Simulation summary

Tb₃Ga₅ (Pnma)
functional: r2SCAN
average partial charge on terbium by Bader partitioning: 1.42 e
average partial charge on gallium by Bader partitioning: -0.85 e

CeNiGa (Pnma)
functional: r2SCAN
volume per atom: 18.3 Å^3/atom

NaSn(BF₄)F₂ (P1)
functional: r2SCAN
electron effective mass: 1.20 m0

Hf2Pt3 (I4/mmm)
functional: r2SCAN
shortest Hf–Pt distance: 2.74 Å
Pt–Pt nearest-neighbor distance: 2.86 Å

La3Ni2Cu4 (C2/m)
functional: r2SCAN
unscreened free-electron (Drude) plasma energy: 4.10 eV
smallest principal value of unscreened ħω_p: 3.59 eV
energy of the lowest-lying plasmon: 11.36 eV
plasmonic quality factor −ε1/ε2 at 633 nm: 0.24
fraction of incident sunlight absorbed by an opaque specimen: 39 %
fraction of daylight transmitted by a 10-nm-thick film: 26 %

NiAs-type cobalt monoantimonide
functional: r2SCAN
unscreened free-electron (Drude) plasma energy: 3.97 eV
energy of the lowest-lying plasmon: 18.40 eV
plasmonic quality factor −ε1/ε2 at 633 nm: 0.20
fraction of incident sunlight absorbed by an opaque specimen: 45 %
fraction of daylight transmitted by a 10-nm-thick film: 35 %
average interband ε₂ between 800 and 2500 nm: 41

K3Ca2NpO6 (C2/m)
functional: r2SCAN shifted to the HSE06 gap
absorption threshold for vertical transitions at α = 1 μm⁻¹: 3.44 eV
calculated blueshift of the absorption onset from the bandgap: 0.32 eV
absorption threshold for vertical transitions at α = 10 μm⁻¹: 5.58 eV
linear absorption coefficient (direct transitions, 589 nm): 0.00 per μm
ideal solar conversion efficiency of a 0.5 micron thick PV cell without phonon-assisted absorption: 0.9 %

Ba2ScPt4Sn3 (P-4m2)
functional: r2SCAN
unsigned quadrupole coupling constant (QCC) of Sc: 20.4 MHz
maximum scandium nuclear quadrupole resonance (NQR) frequency: 4.36 MHz